Computed values

## CaLaIrGa (Amm2, No. 38)
r²SCAN results
DOS near E_F (about ±0.2 eV): 0.646 states/eV per atom
Fermi-surface average of v_F: 3.495 10⁵ m/s
intraband plasma frequency ω_p (isotropic average): 3.148 eV
orientation-averaged ρλ product: 20.95 10⁻¹⁶ Ω m²

## TaNiCo (P63/mmc)
HSE results
arithmetic mean of the Voigt and Reuss shear moduli: 50.42 GPa
Young's modulus (Voigt–Reuss–Hill average): 141.7 GPa
stiffness matrix element C11: 349.3 GPa
stiffness matrix element C12: 252.5 GPa
stiffness matrix element C13: 156.4 GPa
stiffness matrix element C33: 408.8 GPa

## KTl2InBr4 (P2/m, No. 10), -2.4% (100) biaxial strain, out-of-plane dimension fixed
HSE results
calculated energy band gap: 2.22 eV

## InAg (P63/mmc, No. 194)
optB88-vdW results
atomic volume: 23.5 Å^3/atom

## FrRb2TaO4 (I-42m, No. 121), (001) plane strained biaxially by -2%
PET-MAD-S 1.6 (machine-learned potential) results
atomic volume: 23.8 Å^3/atom

## Hf2Sn2Se5S3 (Cm, No. 8)
PBEsol0 results
calculated energy band gap: 1.99 eV

## TiNbMoSi (P4mm)
MS0 results
DOS near E_F (about ±0.2 eV): 0.756 states/eV per atom
Fermi-surface average of v_F: 3.352 10⁵ m/s

## MgSm2Y (P4mm, No. 99)
GGA-PBEsol results
lowest optical-branch frequency at the BZ center (negative for an imaginary mode): 69.12 cm^-1

## CuO (copper monoxide) (P42/mmc, No. 131), under uniaxial strain of -2.4% in the [001] direction
SCAN results
DOS near E_F (about ±0.2 eV): 0.518 states/eV per atom
Fermi-surface average of v_F: 3.178 10⁵ m/s

## PtAu2In (P4/mmm, No. 123)
MACE-MPA-0 (machine-learned potential) results
arithmetic mean of the Voigt and Reuss shear moduli: 25.30 GPa
Young's modulus (Voigt–Reuss–Hill average): 71.58 GPa
stiffness matrix element C11: 172.9 GPa
stiffness matrix element C12: 135.2 GPa
stiffness matrix element C13: 121.4 GPa
stiffness matrix element C33: 161.7 GPa

## SnPb3Te4 (Pm-3m)
HSE results
density ρ: 7.636 g/cm³
mean nearest-neighbor separation: 3.239 angstrom
a-axis length: 6.479 angstrom
average distance between Pb and its 6 nearest neighbours: 3.239 angstrom
average distance between Sn and its 6 nearest neighbours: 3.239 angstrom

## Mg3Rh2Au (Cmmm, No. 65)
r²SCAN results
density ρ: 8.534 g/cm³
mean nearest-neighbor separation: 2.682 angstrom
a-axis length: 4.369 angstrom
cell parameter along the b axis: 13.09 angstrom
c lattice constant: 3.238 angstrom
average of the 8 shortest interatomic distances from the Au site: 2.758 angstrom